First-principles data

the reaction CH2C(CH)CH2* + O* → CH2C(C)CH2* + OH* on Mo(111) / RPBE//rev-vdW-DF2 / E_act vs. separately adsorbed reactants 0.79 eV
surface step CH3C(CH)CC(CH)CH3* + O* → CH3C(C)CC(CH)CH3* + OH* on the (10-11) face of ruthenium / RPBE//rev-vdW-DF2 (remark: close to its periodic image, so may depend on the cell's size) / E_act vs. separately adsorbed reactants 1.40 eV
conversion of surface-bound IrF6 and BH2 into surface-bound IrF5 and BH2F on Ir(211) / RPBE//rev-vdW-DF2 (remark: DFT didn't follow the whole path; further bonds break past the saddle) / E_act vs. separately adsorbed reactants 0.51 eV
step from cyclo[CCH(O)CH2CH2CCHCH2CH2]* and O* (initial state) to cyclo[CCH(O)CH2CH2CCHCH2CH]* and OH* (final state) on the Rh(111) facet / optB88-vdW//rev-vdW-DF2 (remark: the same calculation in rev-vdW-DF2 missed its lab check; only an estimate, as no saddle converged) / E_act vs. separately adsorbed reactants 1.14 eV